{"formula": "Sc2InAl2", "sg": "No. 127", "xc": "r²SCAN, Reuss's bound at 300 K", "BR (300 K, r2SCAN) [GPa]": 74.0}
{"formula": "Sr4SnN4", "sg": "P-1", "xc": "r²SCAN, Reuss's bound at 300 K", "BR (300 K, r2SCAN) [GPa]": 70.8}
{"formula": "NiMnFeS4", "sg": "No. 74", "xc": "r²SCAN, Reuss's bound at 300 K", "BR (300 K, r2SCAN) [GPa]": 79.9}
{"formula": "SrTa2O6", "sg": "Pnma", "xc": "r²SCAN, Reuss's bound at 300 K", "BR (300 K, r2SCAN) [GPa]": 131.0}
{"formula": "Al2Sn4O11", "sg": "No. 2", "xc": "r²SCAN+rVV10, Reuss's bound at 300 K", "BR (300 K, r2SCAN) [GPa]": 153.3}
{"formula": "Cr4SiS8", "sg": "No. 216", "xc": "r²SCAN, Reuss's bound at 300 K", "BR (300 K, r2SCAN) [GPa]": 63.3}
{"formula": "pilsenite (Bi4Te3)", "sg": "No. 166", "xc": "r²SCAN+rVV10, Reuss's bound at 300 K", "BR (300 K, r2SCAN) [GPa]": 29.7}
{"formula": "Ca5Ga2Sb6", "sg": "No. 55", "xc": "r²SCAN+rVV10, Reuss's bound at 300 K", "BR (300 K, r2SCAN) [GPa]": 41.6, "measured": "bulk modulus 40.9 GPa (speed of sound)"}
{"formula": "Mn6Ga2C", "sg": "No. 225", "xc": "r²SCAN, Reuss's bound at 300 K", "BR (300 K, r2SCAN) [GPa]": 95.2}
{"formula": "HfZr3N4", "sg": "No. 164", "xc": "r²SCAN, Reuss's bound at 300 K", "BR (300 K, r2SCAN) [GPa]": 251.6}
{"formula": "Sc2CdN", "sg": "No. 63", "xc": "r²SCAN, Reuss's bound at 300 K", "BR (300 K, r2SCAN) [GPa]": 96.0}
{"formula": "Nb2SnC MAX phase", "xc": "r²SCAN, Reuss's bound at 300 K", "BR (300 K, r2SCAN) [GPa]": 162.9, "measured": "bulk modulus 180 GPa (MAX phase)"}
{"formula": "MnFeSi2", "sg": "P21", "xc": "r²SCAN, Reuss's bound at 300 K", "BR (300 K, r2SCAN) [GPa]": 172.6}
{"formula": "TmB2C2", "sg": "No. 127", "xc": "r²SCAN, Reuss's bound at 300 K", "BR (300 K, r2SCAN) [GPa]": 161.8}
{"formula": "Sc2CuGa8", "sg": "No. 123", "xc": "r²SCAN, Reuss's bound at 300 K", "BR (300 K, r2SCAN) [GPa]": 78.3}
{"formula": "zircon (ZrSiO4)", "xc": "r²SCAN, Reuss's bound at 300 K", "BR (300 K, r2SCAN) [GPa]": 216.5, "measured": "bulk modulus 227 GPa (zircon, single crystal, 298 K, assumed K' of 6.5; data considered anomalous, high-pressure X-ray diffraction)"}
{"formula": "A15 V3Co", "xc": "r²SCAN, Reuss's bound at 300 K", "BR (300 K, r2SCAN) [GPa]": 221.2}
{"formula": "CaDyScSe4", "sg": "Pnma", "xc": "r²SCAN, Reuss's bound at 300 K", "BR (300 K, r2SCAN) [GPa]": 57.1}
{"formula": "Al", "xc": "r²SCAN, Reuss's bound at 300 K", "BR (300 K, r2SCAN) [GPa]": 85.9, "measured": "bulk modulus 75 GPa (adiabatic)"}
{"formula": "Co7NiSi16", "sg": "Fm-3m", "xc": "r²SCAN, Reuss's bound at 300 K", "BR (300 K, r2SCAN) [GPa]": 187.1}
{"formula": "Cs2Li2SiO4", "sg": "P-1", "xc": "r²SCAN, Reuss's bound at 300 K", "BR (300 K, r2SCAN) [GPa]": 36.7}
{"formula": "SrZn2O3", "sg": "No. 71", "xc": "r²SCAN, Reuss's bound at 300 K", "BR (300 K, r2SCAN) [GPa]": 124.1}
{"formula": "Ba2HfO4", "sg": "I4/mmm", "xc": "r²SCAN, Reuss's bound at 300 K", "BR (300 K, r2SCAN) [GPa]": 113.6}
{"formula": "NbMnPd6", "sg": "P4/mmm", "xc": "r²SCAN, Reuss's bound at 300 K", "BR (300 K, r2SCAN) [GPa]": 173.5}